First-principles data

Task: estimate the HISS result for ZrNiSi2 (space group Cmcm).
Answer: calculated band-gap energy 0.00 eV

Task: estimate the DFT-HSE06 result for MnS2 (space group P63mc).
Answer: magnetic moment per atom 1.00 Bohr magnetons per atom